Simulation summary

## Sn5Ge2Si5 [P3m1], neutral Si vacancy (site 3 of 5), 36-atom cell
HSE results
electronic density of states near the Fermi level (within about 0.4 eV): 0.162 states/eV per atom

## BaNiGe [#62], (010) slab, 4.2 Å film
HISS+SOC results
calculated band gap: 0.64 eV

## KNaHg₂Br₆ [#148]
GGA-PBEsol results
volume: 34.7 Å³ per atom

## In8PAs7 [Pmm2], Se substituting for As (site 5 of 5), 1 in 14
GGA-PBEsol results
substitution energy: -0.11 eV

## α-gallium(III) nitride, Na replacing Ga, 1 in 18
TASK results
total magnetization of the cell: 2 μB
largest local magnetic moment (spin contribution): 0.324 μB

## Mg₆SnO₈ [#225], S replacing O (6-fold site), 6.25% S
DD-r2SCANH results
calculated largest energy gap near the Fermi level: 6.730 eV
calculated HOMO-LUMO energy gap ΔEHL: 6.730 eV

## PdGeS3 [C2/m], Bi substituting for Ge, 1 in 6
rVV10 results
total magnetization of the cell: 1 μB
largest local magnetic moment (spin contribution): 0.226 μB

## ZrTi₅C₆ [#123], B replacing C (site 3 of 4), 1 in 24
r²SCAN results
electronic density of states near the Fermi level (within about 0.4 eV): 0.151 states/eV per atom

## TaW₂Mo [#44], (010) slab, 9.0 Å film
HSE results
work function Φ: 4.78 eV

## BaPb₂SrO₄ [#65]
GGA-PBEsol results
remark: doubtful: the cell and its end members may not have kept one structure
mixing energy relative to Ba₃SrO₄ and Pb₃SrO₄ in the Cmmm structure: -35.00 meV per atom

## Ag₂Cu₅ [#139], (100) slab, 6.9 Å film
r²SCAN results
remark: doubtful
electronic density of states near the Fermi level (within about 0.2 eV): 0.273 states/eV per atom

## Ba3Zn4Ge2 [C2/m], (110) surface, 8.2 Å film
r2SCAN+SOC results
work function Φ: 3.05 eV

## Li₃CeSb₂ [#164], (101̄0) slab, 11.8 Å film
GGA-PBEsol results
surface energy: 1.01 J m⁻²

## Ti₆PdAu [#200], Cu replacing Pd, 1 in 4
r²SCAN results
lattice parameter a: 5.056 Å
average of the 12 shortest interatomic distances from the doping site: 2.813 Å
change in cell volume per atom: -0.424 %

## CaPtAl [#189], (101̄0) slab, 11.8 Å film
GGA-PBEsol results
work function Φ: 2.68 eV

## SrPdNiGa₅ [#44], (010) slab, 17.8 Å film
r²SCAN results
mean nearest-neighbour distance: 2.511 Å
slab thickness d between the centres of the outermost atoms: 16.76 Å
shortest interatomic distance: 2.262 Å

## NaAlSe2 [I4/mcm], (100) surface, 15.1 Å film
GGA-PBEsol results
surface energy: 0.20 J m⁻²

## wurtzite-derived beryllium silicon nitride, neutral Be-on-Si antisite, 32-atom cell
HSE results
remark: doubtful: the moment doesn't fit the electron count, so bands are partly filled on this k-mesh
calculated largest energy gap near the Fermi level: 4.837 eV
calculated HOMO-LUMO energy gap ΔEHL: 0.000 eV
total magnetization of the cell: 0.501 μB
largest local magnetic moment (spin contribution): 0.416 μB

## Ta₅Pt [#12], (100) slab, 19.3 Å film
r2SCAN+SOC results
remark: doubtful: it includes the strain energy of another functional's geometry
surface energy: 3.62 J m⁻²

## Fe₅Co₃Pd₂ [#123], (101) slab, 10.8 Å film
GGA-PBEsol results
electronic density of states near the Fermi level (within about 0.2 eV): 0.741 states/eV per atom
spin polarization near EF: -57.71 %

## FePtPd₂Ni₁₂ [#25], neutral Pt-on-Ni antisite (site 4 of 8), 32-atom cell
r²SCAN results
remark: doubtful
total magnetization of the cell: 25.87 μB

## BaCoGa6 [P4/mmm], Ru substituting for Co, 1 in 4
LDA results
electronic density of states near the Fermi level (within about 0.4 eV): 0.501 states/eV per atom

## KMg₂Zn₂Bi₃ [#166]
PET-OMat-S (machine-learned potential) results
remark: doubtful: the cell and its end members may not have kept one structure
mixing energy relative to KMg₄Bi₃ and KZn₄Bi₃ in the R3̄m structure: -17.45 meV per atom

## BaSrMgTaO₆ [#216], K replacing Sr, 1 in 4
r²SCAN results
substitution energy: 4.68 eV

## ordered GaAs₀.₆Sb₀.₄ [#119], (100) slab, 6.2 Å film
r²SCAN results
electron affinity χ: 4.68 eV

## Ag₄Sc₄CdIn₃Al₄ [#71]
r²SCAN results
formation energy from the elements: -0.31 eV per atom

## ZrNb₃N₄ [#187], (112̄0) slab, 7.5 Å film
r2SCAN+D3(BJ)-ATM+SOC results
work function Φ: 3.86 eV

## LiSr₃IrO₆ [#167]
TM results
electronic density of states near the Fermi level (within about 0.4 eV): 0.346 states/eV per atom
spin polarization near EF: -70.62 %
largest local magnetic moment (spin contribution): 1.119 μB

## Sr₂Au₃Ag [#8]
GGA-PBEsol results
formation energy from the elements: -0.60 eV per atom

## rhombohedral LaNiO₃, Si replacing Ni, 1 in 8
r²SCAN results
electronic density of states near the Fermi level (within about 0.4 eV): 0.077 states/eV per atom
total magnetization of the cell: 8 μB
largest local magnetic moment (spin contribution): 1.454 μB

## ordered Ge₀.₂Si₀.₈ [#88], As replacing Ge, 1 in 8
HSE results
remark: doubtful: the k-mesh, or the interpolation on it, may be too coarse
calculated largest energy gap near the Fermi level: 1.074 eV
experiment: Ge0.2Si0.8 (alloy, amorphous): optical gap 1.62 eV (film, hydrogenated (a-Si1-xGex:H), glow discharge)

## Ta₄AlGe [#97], As replacing Ge, 1 in 4
HSE results
electronic density of states near the Fermi level (within about 0.4 eV): 0.459 states/eV per atom